1. reaction Ru(EtCp)(dmpd)* → Ru(dmpd)* + (EtCp)* on Ru(0001) precovered with 10.1 H per nm², 1.59 nm² cell, dmpd: 2,4-dimethylpentadienyl: rev-vdW-DF2 (remark: the layer rearranges into a higher form than its reference, and a lower one may exist; the search may have missed a lower arrangement of the layer; DFT didn't follow the whole path; the saddle is mainly another motion than the bond's breaking) Ru–C distance in the transition state, breaking bond 2.13 Å, imaginary frequency of the transition state (magnitude, rigid slab) 60 cm^-1, net QTAIM charge on the adsorbate in the transition state -0.02 e, zero-point energy contribution to the forward activation barrier -0.14 eV
2. thermal AB-cycle ALD of MoSi2 (A = MoCl5, B = SiH4) on Si-terminated tetragonal MoSi2(112), doses: 10 Pa for 2 s then 100 Pa for 10 s, with 5 s purges: a mean-field microkinetic model on rev-vdW-DF2 (worse than guessing on published processes) (remark: this model missed its lab check; some by-products' volatility is assumed; saturation is unsure, as dense layers rebuild the surface; no growth of MoSi2, with solid MoCl2 favoured; that may be false, as this functional puts deposition too far uphill; not yet steady) net Mo loading per cycle at T = 100 °C 0.00 atoms/nm², net Si loading per cycle at T = 100 °C -0.013 atoms/nm²
3. reaction of H2O2 with Si(OSiH3)F2–OSiH3 (model compound for SiO2) in water that cleaves the Si–O linkage but not the reagent's O–O bond, explicit solvation by 3 further H2O, 1 mol dm⁻³ etchant, associative mechanism as an alternative to the lowest route found: ωB97M-V/SMD//B3LYP-D4 (remark: this method missed its lab check) activation free energy at 25 °C (largest rise from the reactants or any earlier minimum) 77.5 kJ/mol
4. a free-standing (110) film of 8 cation layers cut from cubic (fluorite, Fm-3m) CeO2, with 2 HF taken up on each face per 42 Å² cell: one-shot HSE06 on r2SCAN+rVV10 orbitals and geometries (remark: not checked against measurements; sensitive to the arrangement of H; the k-mesh can miss a band edge) ionisation energy I measured to the upper of the slab's two vacuum levels 9.13 eV, ionisation potential referenced to the lower of the two faces' vacuum levels 7.23 eV
5. polar orthorhombic (Pca21) ZrO2 with Ni on 9.38% of the cation sites and compensating vacancies on 4.69% of the O sites, stress-free, one quasi-random Zr29Ni3O61 cell: r2SCAN (remark: not checked against measurements) cell parameter a 5.232 Å, cell parameter b 5.084 Å, cell length c 5.097 Å
6. aqueous ligand substitution [Bi(H2O)8]³⁺ + C2H7NO → [Bi(C2H8NO)(OH)(H2O)5]³⁺ + 2 H2O, ligand, in any protonation state: ethanolamine: r2SCAN-D4/SMD//B3LYP-D4 with 12 explicit outer waters (remark: the same calculation in ωB97M-V/SMD missed its lab check; the method's mean absolute error on like measurements is 1.9 log units) common logarithm of the equilibrium binding constant at 25 °C 4.4
7. pristine (100) surface of TiN, reaction [C5H7O2]* + TiCl4 → Cl* + [C5H7O2]TiCl3* at a full inhibitor layer of acetylacetone (enol) (bound by Hacac → C5H7O2* + ½ H2; 3.4 per nm²), less one molecule per cell,, surface cell area 1.78 nm², p = 10 Pa: transition-state theory on optB88-vdW//r2SCAN+rVV10 (remark: not checked against measurements; from a constrained structure, not a true saddle; the adsorbed precursor is ionized, so this holds only at about one per cell; with estimated vibrations) base-10 logarithm of the unimolecular rate constant from the adsorbed state in s⁻¹ at 250 °C 9.1
8. non-crystalline In–Ga–Zn oxide with [In]:[Ga]:[Zn] = 2:3:1, Ga atom (neighbours O at 1.81, 1.82, 1.86 and 2.00 Å; nearest metal Ga at 3.14 Å; 2.42 Å from the defect) at interstitial H (charge +1; as a hydroxyl; nearest metals Ga at 2.4 Å, Zn at 2.8 Å, In at 2.8 Å, In at 3.4 Å and In at 3.5 Å): r2SCAN (remark: not checked against measurements; a learned potential made the glass; without the cell's charged background, about 0.2 eV higher per unit of positive charge; with the core hole its sign may differ) initial-state chemical shift of the Ga 1s binding energy from its mean in the defect-free film 0.44 eV, Ga 1s binding energy shift without final-state effects, relative to the same atom in the absence of the defect 0.61 eV
9. CH2CN adsorbed on Co/Si-terminated CoSi2(110): optB88-vdW//rev-vdW-DF2 (remark: the same calculation in rev-vdW-DF2 missed its lab check) formation energy (gas-phase references: CH4, NH3, H2) 2.51 eV
10. Pca2₁ Hf0.5Zr0.5O2 with 3.12% Ba on cation sites, compensated by vacancies on 1.56% of O sites, (111)-oriented film at +2% biaxial strain, single Zr16Hf15BaO63 special quasirandom structure: PBEsol (remark: not checked against measurements) tr(ε^S)/3 (static, relative) 27.2, static dielectric constant normal to the film at fixed strain 25.3, mean electronic dielectric constant 5.29, static dielectric constant along the long a axis at fixed strain 23.3, clamped static relative permittivity along b 29.3, clamped static relative permittivity along the polar axis c 29.0
11. decomposition of adsorbed Mo(OH)Cl2 to adsorbed MoCl2 and OH over the Mo/N-terminated (001) surface of β-Mo2N: rev-vdW-DF2 (remark: this method missed its lab check) forward activation barrier from the adsorbed reactant 0.61 eV
12. beta-Si3N4, N antisite on the Si site (N(Si)), charge +1, atom: Si with 4 N at 1.72 to 1.80 Å, 2.9 Å from the defect: r2SCAN ΔSCF (remark: such values missed their lab check; the frozen core may make Si's shifts 10 to 20% too large) ΔEB(Si 2p) relative to the perfect crystal 0.72 eV, initial-state term of ΔEB(Si 2p) (defective minus perfect crystal) 0.77 eV, ΔEB(Si 2p) due to final-state effects (vs. the pristine host) -0.05 eV
13. reactant complex of the gas-phase oxidative addition Rh(acac)(cod) + HI → RhH(acac)(cod)I, singlet; acac: acetylacetonate, cod: 1,5-cyclooctadiene: ωB97M-V//ωB97X-D3(BJ) (remark: not checked against measurements) relative enthalpy ΔH at 298 K (isolated reactants taken as zero) -32.3 kJ/mol
14. cleavage of the Ga–O bond by HCl in water for the Ga(OH)2(H2O)-OGa(OH)2(H2O) cluster model of Ga2O3, reactants plus 3 explicit H2O, preformed etchant complex conc. 1 M, incoming group attaches to the metal first: LC-ωPBE-D3(BJ)/SMD//B3LYP-D4 (remark: this method missed its lab check; the change with temperature is unreliable; the metal has fewer neighbors than in many solids, so may react far more easily than its film; the metal may hold too few waters; ωB97M-V's barriers on metals are below measured ones; forms with a further bridge, which can be much lower, were left out) log₁₀(k_TST/s⁻¹) per bond (80 °C, [preassociated etchant] = 1 M) 8.3
15. gaseous TiCl3, 10 Pa diluted in 100 Pa N2: unimolecular rate theory on CCSD(T)//PBE0-D3(BJ) (remark: the same calculation in ωB97M-V missed its lab check on main-group rates) log10 of the upper-bound overall first-order rate of one-step unimolecular decomposition in s⁻¹ at 100 °C -46.4, log10 of the upper-bound overall first-order rate of one-step unimolecular decomposition in s⁻¹ at 200 °C -33.9, log10 of the upper-bound overall first-order rate of one-step unimolecular decomposition in s⁻¹ at 300 °C -25.8, log10 of the upper-bound overall first-order rate of one-step unimolecular decomposition in s⁻¹ at 400 °C -20.2
16. clean copper (111) surface, reaction Ta(NMe2)5 → Ta(NMe2)4* + NMe2* (Ta(NMe2)5 = pentakis(dimethylamido)tantalum) at a full inhibitor layer of acetylacetone (enol) (bound by Hacac → C5H7O2* + ½ H2; 2.7 per nm²), less one molecule per cell,, 1.48 nm² periodic slab model: optB88-vdW//r2SCAN+rVV10 (remark: not checked against measurements; an unconfirmed saddle; the inhibitors move aside, over an unknown barrier) transition-state energy relative to the separated reactants 0.59 eV, activation energy from the adsorbed state 1.79 eV, transition-state energy difference between the inhibited and uninhibited surfaces (inhibited − uninhibited, each at its best site) 0.52 eV